Computed values

Formula & Symmetry & Case & Functional & Computed maximum gap around the Fermi energy [eV] & Computed HOMO-LUMO energy gap ΔE$_{HL}$ [eV] \\
\hline
Tl2Cu2ZrS4 & P-1 & P substituting for S (3-fold site), 1 in 12 & BEEF-vdW & 0.474 & 0.000 \\